Computed values

| Crystal | Space group | Functional | Result | experiment |
|---|---|---|---|---|
| BBO | Pbcn, No. 60 | r²SCAN | E_hull 18 meV atom⁻¹; cohesive energy Ec 6.57 eV atom⁻¹; density ρ 3.75 g/cm^3 | BaB2O4 (R3c): density 3.751 g/cm³ (single crystal, X-ray density, X-ray diffraction) |
| AcNpO4(OH)2 | P-1, No. 2 | r2SCAN shifted to the HSE06 gap | static refractive index n(0) 1.95; ε_inf 3.79; refractive index n (λ = 589 nm) 2.00; zero-frequency electronic birefringence Δn(0) 0.254; optical birefringence at 589 nm 0.276; reciprocal dispersive power 24 | - |
| Tl2CuAsCl6 | Fm-3m, No. 225 | r2SCAN shifted to the HSE06 gap | static refractive index n(0) 2.51; ε_inf 6.31; refractive index n (λ = 589 nm) 2.89; absorption threshold for vertical transitions at α = 1 μm⁻¹ 2.74 eV; calculated absorption onset relative to the band gap 1.22 eV; absorption threshold for vertical transitions at α = 10 μm⁻¹ 2.74 eV | - |
| MnGa3 | Pnma | r²SCAN | elastic stiffness constant C44 72.4 GPa; elastic stiffness constant C55 38.3 GPa; elastic stiffness constant C66 54.5 GPa | - |